DFT results

Compound & Space group & Case & Method & Result \\
\hline
AlB2-type LuB2 & - & - & r2SCAN & density of states within about 0.2 eV of the Fermi level 0.262 states/eV per atom; mean Fermi velocity 7.240 10⁵ m/s \\
NbWSe4 & - & 2D slab & PBEsol & density of states within about 0.2 eV of the Fermi level 0.592 states/eV per atom \\
NbMoS2Se2 & P-6m2 & +3% biaxial strain in the (0001) plane & rev-vdW-DF2 & density of states within about 0.2 eV of the Fermi level 0.533 states/eV per atom; energy relative to the unstrained cell 22.53 meV/atom; mean in-plane stress, positive in tension 5.951 GPa \\
HfNbTe4 & - & 2D slab & PBE & density of states within about 0.2 eV of the Fermi level 0.557 states/eV per atom \\
NiSi2 & Fm-3m & - & LDA+SOC & density of states within about 0.2 eV of the Fermi level 0.293 states/eV per atom; mean Fermi velocity 6.806 10⁵ m/s \\
SiGe & Iba2 & - & r2SCAN & density of states within about 0.2 eV of the Fermi level 0.074 states/eV per atom \\
CoCu & P-6m2 & +1.6% uniaxial strain along [11-20] & PBE & density of states within about 0.2 eV of the Fermi level 0.988 states/eV per atom; mean Fermi velocity 3.169 10⁵ m/s; spin polarisation near the Fermi level -65.15 %; largest spin moment on one atom 1.613 μB \\
fluorite-type Al2Cu & Fm-3m & +1% biaxial strain in the (111) plane, other dimensions held & PBEsol & density of states within about 0.2 eV of the Fermi level 0.284 states/eV per atom; mean Fermi velocity 11.33 10⁵ m/s; energy relative to the unstrained cell 2.181 meV/atom; mean in-plane stress, positive in tension 2.433 GPa \\